Simulation summary

| formula | symmetry | case | theory | remark | E_surf [J/m^2] |
|---|---|---|---|---|---|
| MoTi(010) slab | Cmmm, No. 65 | 18.4 Å film | GGA-PBEsol | doubtful: it includes the strain energy of another functional's geometry | 2.41 |
| Ni2SbTe2 | P63/mmc | (11-20) surface, 5.8 Å film | GGA-PBE | - | 0.75 |
| hcp La(10-10) slab | - | 6.3 Å film | revPBE+D3(BJ) | doubtful: it includes the strain energy of another functional's geometry | 1.12 |
| B20 NiSi | P213 | (001) surface, 6.8 Å film | DFT-LDA | - | 1.36 |
| AlB2-type YB2(11-20) slab | - | 9.8 Å film | r²SCAN | - | 2.13 |
| Mo5Nb(010) slab | Cmmm, No. 65 | 13.3 Å film | GGA-PBEsol | doubtful: it includes the strain energy of another functional's geometry | 3.11 |
| GaCu3(0001) slab | P6_3/mmc, No. 194 | 4.3 Å film | PW91 | - | 1.31 |
| TiSe(10-10) slab | P6_3/mmc, No. 194 | 8.7 Å film | SevenNet-0 (machine-learned potential) | - | 0.48 |
| anti-CdCl2-type Cs2O | R-3m | (11-20) surface, 8.2 Å film | DFT-LDA | doubtful: it includes the strain energy of another functional's geometry | 0.25 |
| CdAs(010) slab | Pbca, No. 61 | 11.7 Å film | PET-OMat-S (machine-learned potential) | - | 0.43 |
| YScPb | I4/mmm | (100) surface, 9.0 Å film | PET-OMat-S (machine-learned potential) | - | 1.01 |
| ordered CdSe0.5S0.5(100) slab | Pmn2_1, No. 31 | 8.6 Å film | revTPSS | doubtful: it includes the strain energy of another functional's geometry | 0.30 |